Computed values

compound; case; functional; remark; result
methylated a-SiO₂ representing SiOCH, with surface densities of 2.8 nm⁻² for Si-CH₃ and 1.4 nm⁻² for OH; "bis(N,N'-diisopropylacetamidinato)cobalt adsorbed on a full inhibitor layer of (dimethylamino)trimethylsilane (bound by SiMe3(NMe2) + H* → SiC3H9* + C2H7N; 0.7 per nm²), cell footprint 1.45 nm², gas pressure set to 10 Pa"; transition-state theory on HSE06-D3(BJ)//r²SCAN+rVV10; "not checked against measurements; one patch of a glass that a learned potential made; the slab may have a lower form; with estimated vibrations"; log10 of the equilibrium site occupancy (fraction of sites) by the intact molecule at 250 °C, neglecting reactions -7.8
pristine Ru(0001); "H2O adsorbed on a full inhibitor layer of diethyl sulfide (bound by Et2S → C2H5S* + C2H5*; 2.5 per nm²), cell footprint 1.57 nm², gas pressure set to 10 Pa"; transition-state theory on rev-vdW-DF2//r²SCAN+rVV10; "r2SCAN+rVV10 missed its lab check on layers' densities and losses; the reference surface relaxed to a lower form"; log10 of the equilibrium site occupancy (fraction of sites) by the intact molecule at 250 °C, neglecting reactions -8.9
amorphous Ta₂O₅ with 4.7 OH/nm²; (1,3-cyclohexadiene)(p-cymene)ruthenium adsorbed, cell footprint 1.27 nm², gas pressure set to 10 Pa; transition-state theory on ωB97M-V//r²SCAN+rVV10; "not checked against measurements; one patch of a glass that a learned potential made; the slab has a lower form"; log10 of the equilibrium site occupancy (fraction of sites) by the intact molecule at 250 °C, neglecting reactions -0.6
hydroxylated monoclinic ZrO2(-111), with 4.5 bridging OH per nm², carrying the product of Ru(C6H6)(chd) → Ru(C6H6)* + chd; H2 adsorbed, 1.33 nm² cell, gas at 10 Pa; transition-state theory on optB88-vdW//r²SCAN+rVV10; not checked against measurements; log10 of the equilibrium site occupancy (fraction of sites) by the intact molecule at 250 °C, neglecting reactions -8.2
pristine Cu(111); "bis(cyclopentadienyl)dimethylhafnium adsorbed on a full inhibitor layer of pyridine (bound by pyridine → C5H4N* + ½ H2; 4.7 per nm²), cell footprint 1.48 nm², gas pressure set to 10 Pa"; transition-state theory on rev-vdW-DF2//r²SCAN+rVV10; "not checked against measurements; with estimated vibrations"; log10 of the equilibrium site occupancy (fraction of sites) by the intact molecule at 250 °C, neglecting reactions -9.6
amorphous HfO₂ with 6.7 OH/nm²; tris(acetylacetonato)ruthenium adsorbed, cell footprint 2.39 nm², gas pressure set to 10 Pa; transition-state theory on HSE06-D3(BJ)//r²SCAN+rVV10; "not checked against measurements; one patch of a glass that a learned potential made"; log10 of the equilibrium site occupancy (fraction of sites) by the intact molecule at 250 °C, neglecting reactions -0.3
GaN(0001) slab in which three of every four top gallium atoms carry OH and the fourth carries H₂O; MoF6 adsorbed, cell footprint 1.05 nm², gas pressure set to 10 Pa; transition-state theory on r²SCAN+rVV10; "not checked against measurements; includes a surface proton's move; the polar slab has an unscreened field; the slab has a lower form"; log10 of the equilibrium site occupancy (fraction of sites) by the intact molecule at 250 °C, neglecting reactions 0.0
H/O/TiN(111) with a full O layer on the next-layer N sites and an H:O ratio of 1:3, H sitting on O; "HfCl4 adsorbed on a full inhibitor layer of 3-hexyne (bound by hexyne + H* → C6H11*; 3.1 per nm²), less one molecule per cell,, cell footprint 1.62 nm², gas pressure set to 10 Pa"; transition-state theory on optB88-vdW//r²SCAN+rVV10; "not checked against measurements; with estimated vibrations"; log10 of the equilibrium site occupancy (fraction of sites) by the intact molecule at 250 °C, neglecting reactions -6.8
pristine W(110); "methoxo(methyl)bis(methylcyclopentadienyl)hafnium adsorbed on a full inhibitor layer of aniline (bound by aniline → C6H6N* + ½ H2; 2.7 per nm²), cell footprint 1.48 nm², gas pressure set to 10 Pa"; transition-state theory on optB88-vdW//r²SCAN+rVV10; "not checked against measurements; with estimated vibrations"; log10 of the equilibrium site occupancy (fraction of sites) by the intact molecule at 250 °C, neglecting reactions -4.4
pristine Mo(110); "H2 adsorbed on a full inhibitor layer of trimethoxy(propyl)silane (bound by Si(nPr)(OMe)3 → SiC5H13O2* + CH2O* + ½ H2; 2.0 per nm²), cell footprint 1.54 nm², gas pressure set to 10 Pa"; transition-state theory on optB88-vdW//r²SCAN+rVV10; r2SCAN+rVV10 missed its lab check on layers' densities and losses; log10 of the equilibrium site occupancy (fraction of sites) by the intact molecule at 250 °C, neglecting reactions -6.3
a-Si₃N₄ with an areal density of 4.3 per nm² for NH₂ and 4.3 per nm² for NH; "bis(ethylcyclopentadienyl)ruthenium adsorbed on a full inhibitor layer of pinacolborane (bound by HBpin + H* → BC6H12O2* + H2; 1.7 per nm²), cell footprint 1.16 nm², gas pressure set to 10 Pa"; transition-state theory on ωB97M-V//r²SCAN+rVV10; "not checked against measurements; one patch of a glass that a learned potential made; the slab has a lower form; with estimated vibrations"; log10 of the equilibrium site occupancy (fraction of sites) by the intact molecule at 250 °C, neglecting reactions -6.5
amorphous Al₂O₃ with 7.2 OH/nm²; "MoO2Cl2 adsorbed on a full inhibitor layer of octylphosphonic acid (bound by OctPO3H2 → OctPO3H2*; 4.5 per nm²), less one molecule per cell,, cell footprint 1.11 nm², gas pressure set to 10 Pa"; transition-state theory on r²SCAN+rVV10; "not checked against measurements; one patch of a glass that a learned potential made; the reference layer relaxed to a lower form; the slab has a lower form; with estimated vibrations"; log10 of the equilibrium site occupancy (fraction of sites) by the intact molecule at 400 °C, neglecting reactions -6.7